First-principles data

non-crystalline SiO2 with 4.1 surface OH groups per square nanometer, reaction butanal → C4H8O* (in which the surface's O-Si bond parts), lateral cell area: 1.45 nm² by r2SCAN+rVV10 (remark: one patch of a glass that a learned potential made; the slab has a lower form) => final-state (FS) bond length of the new C–O bond 1.40 Å, final-state (FS) bond length of the new O–Si bond 1.64 Å